compound	space group	functional	result
Cs2AgF4	No. 64	HSE06	calculated min. direct gap 2.88 eV
CuV2O6	P-1	r2SCAN+U	calculated min. direct gap 2.35 eV
(H3O)I	No. 160	HSE06	calculated min. direct gap 4.90 eV
MgB12C2	No. 74	r2SCANh	calculated min. direct gap 3.16 eV; density 2.73 g/cc; ΔE vs. competing phases -39 meV per atom